First-principles data

DD-r2SCAN + one-dimensional multiphonon theory with HSE06 coupling run on α-aluminium oxide, In_Al, net spin 1 μB at charge -1 and 0 μB at charge -2 (remark: one charge is never the lowest (negative U); such values missed their lab check badly, and real capture can be far faster) finished: direct NMP electron capture cross section, 300 K, charge state -1 = 1.9e-15 cm²
RPBE//rev-vdW-DF2 run on reaction Ir(EtCp)(chd)* → Ir(chd)* + (EtCp)* on Ir(111) precovered with 7.4 O per nm², 1.61 nm² cell, chd: 1,3-cyclohexadiene (remark: includes a transfer of charge that depends on the cell, and is probably overstated; an adsorbed state may be short-lived; only an estimate, as no saddle converged; the reactant is unbound in this method, so this means little) finished: ETS − EIS, with the adsorbed reactant as initial state = 1.75 eV
r2SCAN+rVV10 run on OH-terminated α-cristobalite SiO2(101) with 4.9 single Si-OH groups per nm², loss peak (mostly the O-H stretch of weakly hydrogen-bonded OH bonded to Si; the lower in wavenumber of 2 such) in the infrared difference spectrum (after less before, reacting groups only, field normal to the surface, 20 cm-1 line width) of the step O-H* + Hf(MeCp)2Me(OMe) → O-Hf(MeCp)2(OMe)* + CH4, 1.6 nm² cell (remark: such values missed their lab check in r2SCAN+rVV10; the product may have lower forms) finished: vibrational frequency in the harmonic approximation = 3697 cm⁻¹
r2SCAN+rVV10//rev-vdW-DF2 run on cleavage of hydrogen from surface-bound AlH(CH3), with Al(CH3) and H both staying adsorbed, on NiAl(100) terminated by aluminum (remark: the same calculation in rev-vdW-DF2 missed its lab check) finished: ETS − EIS, with the adsorbed reactant as initial state = 0.46 eV
ωB97M-V/SMD//B3LYP-D4 with no outer waters run on the aqueous equilibrium [Ti(H2O)6]³⁺ + C2H6O7P2²⁻ ⇌ [Ti(C2H6O7P2)(H2O)4]⁺ + 2 H2O, ligand, in any protonation state: 1-hydroxyethane-1,1-diphosphonate (remark: this method missed its lab check; the method's mean absolute error on like measurements is 9.3 log units) finished: binding constant expressed as log10 K at 25 °C = 23.8, standard molar Gibbs energy of reaction at 25 °C = -136.1 kJ/mol
r2SCAN+rVV10 run on freestanding (101)-oriented Hf0.5Zr0.5O2 thin film 10 cation layers thick, cut from the ferroelectric orthorhombic Pca2_1 phase, polar axis c, Hf and Zr in alternate planes, bare (remark: not checked against measurements; it may have no barrier to the lower form; only metastable) finished: vacuum level offset ΔE_vac (positive polar face minus negative polar face) = -2.77 eV
PBEsol (partly with r2SCAN force constants) + T-matrix and Boltzmann transport run on IGZO (R3m, No. 160), Fe_In, ordered model, charge +1, 4 unpaired electrons, no free-carrier scattering, 1e20 defects/cm³, averaged over directions (remark: the same calculation in r2SCAN missed its lab check on dopants that give free carriers; the defect's scattering is probably a little low; leaves out scattering by the defect's spin or reorientation; the change in the bonds probably reaches beyond the atoms calculated; the real, disordered material conducts heat much less well) finished: κL at 200 K = 26.6 W/(m·K), κL at 400 K = 12.8 W/(m·K), κL at 600 K = 8.63 W/(m·K)
LAK on r2SCAN geometries run on Ga-Zn-O in the amorphous phase (Ga:Zn at. ratio 1:2), O atom (neighbours Ga at 1.84 Å (which has 4 O), Ga at 1.88 Å (3 O), Ga at 1.92 Å (4 O); 3.19 Å from the defect) at an O vacancy holding one H (charge 0; as H on metal; the missing O was bonded to 1 Ga and 2 Zn; nearest metals Zn at 1.2 Å, Ga at 1.7 Å, Zn at 2.5 Å, Zn at 3.3 Å and Ga at 3.4 Å) (remark: a learned potential made the glass; it may ionize in a larger cell; this form is never the stable one in HSE06) finished: s-orbital spin population in the atom's PAW sphere = 0.004 electrons, p-orbital spin population in the atom's PAW sphere = 0.038 electrons
RPBE//rev-vdW-DF2 run on MoOI* on Si-terminated Mo5Si3(110) (remark: the same calculation in rev-vdW-DF2 missed its lab check on binding energies) finished: ΔG of adsorption at 200 °C and a pressure of 10 Pa, harmonic adsorbate model = -2.39 eV, ΔG of adsorption at 300 °C and a pressure of 10 Pa, harmonic adsorbate model = -2.09 eV, ΔG of adsorption at 400 °C and a pressure of 10 Pa, harmonic adsorbate model = -1.78 eV
PBEsol run on Si(110) with adsorbed H covering the rest of the surface, band of the Si-H stretch of SiH bonded to three Si (2 modes per cell) beside the reacting site before the step SiH3CH3(g) → SiH3* + CH3* (at two bonded surface atoms (bare Si and bare Si)), 1.3 nm² cell finished: intensity-weighted band center in the harmonic approximation = 2089 cm⁻¹
PBEsol ΔSCF on r2SCAN geometries run on α-SnO (P4/nmm), In on Sn's site next to a vacancy of O, charge -1, atom: O with 3 Sn at 2.17 to 2.19 Å and 1 In at 2.38 Å, 2.4 Å from the defect (remark: such values missed their lab check) finished: ΔEB(O 1s) relative to the perfect crystal = -0.35 eV
r2SCAN+rVV10 run on ferroelectric Pca2_1 Hf0.5Zr0.5O2(111) film sandwiched between Ru(0001) electrodes under short-circuit conditions, 6 cation planes thick, ordered alloy, hcp Ru strained to fit the film, abrupt single-domain model, polarization counted from cubic fluorite, with Zr in place of all the outermost cations at its top interface, polarized toward the top interface, at the interface that the polarization points away from (remark: not checked against measurements) finished: distance between the film's outermost cation plane and the first electrode plane = 2.89 angstrom, vertical buckling in the electrode's terminating layer at the interface = 0.15 angstrom, Bader charge per unit area of the electrode half nearer the interface = 1.37 e/nm², average Bader charge per O atom in the film's outermost O layer = -1.24 e, max. height of film O above the film's terminating cation layer = 0.98 angstrom